DFT results

| compound | symmetry | case | theory | result |
|---|---|---|---|---|
| tetragonal Ta-Ru compound Ta5Ru3(110) surface | P4/mmm, No. 123 | 9.0 Å film | HSE06 | DOS within ~0.2 eV of E_F 0.598 states/eV per atom |
| trigonal magnesium yttrium nickel silicide (MgYNi2Si2) | P-3m1, No. 164 | (10-10) surface plane, 7.0 Å film | vdW-DF-cx | DOS within ~0.2 eV of E_F 0.587 states/eV per atom |
| tetragonal iron silicide (Fe8Si) | I4/mmm, No. 139 | (101) surface plane, 9.3 Å film | HSE06 | DOS within ~0.2 eV of E_F 0.349 states/eV per atom; spin polarization near the Fermi level -33.37 %; largest atomic spin magnetic moment 3.143 μ_B |
| MnTe2 | P-3m1 | sheet, 1 layer | rVV10 | DOS within ~0.2 eV of E_F 0.589 states/eV per atom; spin polarization near the Fermi level -29.16 %; largest atomic spin magnetic moment 2.853 μ_B; magnetocrystalline anisotropy energy per unit film area (positive for an easy axis) 0.801 mJ/m²; orbital moment of the most magnetic element 0.071 μ_B |